We ran r²SCAN+rVV10 on the reaction O-H* + MoO2Cl2 → O-MoO2Cl* + HCl at a full inhibitor layer of (diethylamino)trimethylsilane (bound by SiMe3(NEt2) + H* → SiC3H9* + C4H11N; 2.7 per nm²) on amorphous Al$_{2}$O$_{3}$ film surface with an areal OH density of 7.2/nm² (cell footprint 1.11 nm²) (remark: one patch of a glass that a learned potential made; the slab has a lower form) and found that its reacting H-Cl distance at the transition state is 1.44 Å, its reacting Mo-O distance at the transition state is 1.93 Å, its reacting O-H distance at the transition state is 1.36 Å and its reacting Mo-Cl distance at the transition state is 2.85 Å.

When gaseous Te(SiMe3) (name: (trimethylsilyl)tellurium) is calculated with ωB97M-V//ωB97X-D3(BJ), the Te 5p share of the extra electron's orbital in the relaxed anion is 92 % and the root-mean-square radius of the extra electron's orbital in the relaxed anion is 1.8 Å.

When the reaction InCH3(g) + NH2* → NH(InH(CH3))* (insertion in a surface bond) at a surface Ga atom on H-passivated GaN(0001), except at the reaction site (θ_H = 0.75 ML, neighbouring Ga site occupied by H, cell area 1.05 nm²) is calculated with RPBE//r²SCAN+rVV10 (remark: not checked against measurements; the surface rearranged as it relaxed), the adsorption energy before reaction (negative if bound) is -1.74 eV and the reaction energy (from the separated reactants to the product) is -0.52 eV.

When the dissociation of adsorbed CH$_{3}$O into adsorbed HCHO and H on Ru(0001) is calculated with RPBE//rev-vdW-DF2, the activation barrier from the adsorbed reactant is 0.81 eV.

When Al(C$_{2}$H$_{5}$)Br adsorbed on the (110) facet of Al$_{3}$Ta with Al as the terminating layer is calculated with rev-vdW-DF2, the shortest bond from adsorbate Al to surface Ta is 2.69 Å, the shortest bond from adsorbate Al to surface Al is 2.93 Å, the shortest bond from adsorbate Br to surface Al is 2.58 Å, the Al-Br bond length within the adsorbate is 2.53 Å, the Al-C bond length within the adsorbate is 1.99 Å and the longest C-H bond length within the adsorbate is 1.11 Å.

We ran PBEsol on HSE06 geometries on Au on Zn's site in wurtzite ZnO (space group P63mc) (charge +2, spin 1/2, about Cs symmetry, nucleus: Zn with 4 O at 1.93 to 2.05 Å, 2.03 Å from the atom with the most spin) and found that its quadrupole coupling eQVzz/h of ⁶⁷Zn is 24.4 MHz and its net spin on the atom (in its Voronoi cell) is 0.001 electrons.

We ran LAK on r²SCAN geometries on a Ga atom (bonded to 5 O; 3.20 Å from the defect) at an O vacancy (charge 0; the missing O was bonded to 1 In and 2 Ga; nearest metals Ga at 1.6 Å, Ga at 1.6 Å, In at 2.7 Å, Ga at 3.2 Å and Zn at 3.3 Å) in amorphous In-Ga-Zn oxide (In:Ga:Zn = 2:1:2) (remark: such values missed their lab check; a learned potential made the glass) and found that its quadrupole coupling C_Q of ⁷¹Ga is 13.0 MHz.

When the aqueous half-reaction [MoOF(OH)2(H2O)2] + e⁻ ⇌ [MoF(OH)4(H2O)]⁻ is calculated with ωB97M-V/SMD//B3LYP-D4 with 12 explicit outer waters (remark: the method's mean absolute error on like measurements is 0.19 V), the standard reduction potential vs SHE is -0.64 V.

We ran ωB97M-V/C-PCM//B3LYP-D4 on Sn–O bond cleavage in Sn(OH)$_{3}$-OSn(OH)$_{3}$ (a cluster model of SnO$_{2}$) by Cl⁻ in aqueous solution (microsolvated by 3 extra waters, 1 mol/L etchant, metal binds the entering ligand first) (remark: this method missed its lab check; the metal has fewer neighbors than in many solids, so may react far more easily than its film; the metal may hold too few waters; ωB97M-V's barriers on metals are below measured ones; forms with a further bridge, which can be much lower, were left out) and found that its Gibbs energy barrier at 25 °C (largest rise from the reactants or any minimum reached first) is 41.5 kJ/mol and its log10 of the Eyring rate per bond in s⁻¹ (25 °C, 1 mol/L of etchant) is 5.5.

We ran DLPNO-CCSD(T)/CBS//B3LYP-D4 plus ωB97M-V/SMD solvation on H$_{3}$O⁺-assisted cleavage of the Al–N bond by HF in water for the Al(OH)$_{2}$(H$_{2}$O)-NHAl(OH)$_{2}$(H$_{2}$O) cluster model of AlN (3 extra explicit H2O, [preassociated etchant] = 1 M, via initial coordination of the entering group to the metal) (remark: this method missed its lab check; the change with temperature is unreliable; the metal has fewer neighbors than in many solids, so may react far more easily than its film; the metal may hold too few waters; ωB97M-V's barriers on metals are below measured ones; forms with a further bridge, which can be much lower, were left out) and found that its log10 of the Eyring rate per bond in s⁻¹ (80 °C, 1 mol/L of preassociated etchant) is 1.5.

When the reaction BC* → B* + C* on Si-terminated NiSi2(111) is calculated with harmonic transition-state theory on RPBE//rev-vdW-DF2, the log10 of the forward rate constant in s⁻¹ (200 °C) is -8.6, the log10 of the forward rate constant in s⁻¹ (300 °C) is -4.8 and the log10 of the forward rate constant in s⁻¹ (400 °C) is -2.2.

When C on Si's site near the interface of SiO2 on the polar faces of 4H-SiC (0.8 Å into the 4H-SiC from interface 1, the Si face, (0001), of 4H-SiC against SiO2, at a site bonded to 3 C + 1 O, Fermi level at the VBM of 4H-SiC, against graphite and Si) is calculated with r²SCAN (remark: one site in one model; includes a wider rearrangement of the stack; its depth differs with its charge; not checked against measurements), the formation energy (charge +1) is 4.91 eV.

When an O atom (bonded to 3 In; 3.59 Å from the defect) at an O vacancy holding two H (charge +2; as one H on metal and a hydroxyl; the missing O was bonded to 2 Ga and 1 Zn; nearest metals Ga at 1.8 Å, Zn at 2.0 Å, Ga at 2.7 Å, Zn at 3.1 Å and Zn at 3.6 Å) in amorphous InGaZnO4 of low density (5.24 g/cm³) is calculated with HSE06 on r²SCAN geometries (remark: such values missed their lab check; a learned potential made the glass), the quadrupole coupling C_Q of ¹⁷O is 6.06 MHz.

We ran r²SCAN on the (334)[1$\bar{1}$0] symmetric tilt boundary of C11b-MoSi$_{2}$ and found that its radius of the largest interstitial hole, to the nearest nucleus is 2.27 Å.

When an O atom (bonded to 2 In and 2 Zn; to 3 In and 1 Zn without the defect; 2.55 Å from the defect) at interstitial H (charge -1; as H on metal; nearest metals In at 1.8 Å, In at 2.1 Å, Zn at 2.6 Å, Ga at 3.1 Å and In at 3.2 Å) in a-InGaZnO (In:Ga:Zn = 3:1:2) is calculated with r²SCAN (remark: such values missed their lab check; a learned potential made the glass; usually not the lowest form at this charge), the quadrupole coupling C_Q of ¹⁷O is -3.33 MHz and the field-gradient asymmetry η is 0.47.

We ran HSE06 on r²SCAN+rVV10 geometries on Br-substituted 2H-MoSe$_{2}$ (P63/mmc, 6.25% of the Se sublattice, 2.0×10²¹ dopants/cm³) (ordered uncharged dopants in a bulk layered crystal, r2SCAN+rVV10-optimized lattice of the undoped material, spin-orbit effects ignored) (remark: not checked against measurements; its carriers are neither clearly free nor bound) and found that its shift of the valence band edge on doping (aligned at the host's cores) is -0.068 eV, its spectral weight kept by the valence band edge is 96 %, its share of the valence band edge on Br is 0.4 % and its spin splitting of the valence band edge (minority minus majority) is 0.128 eV.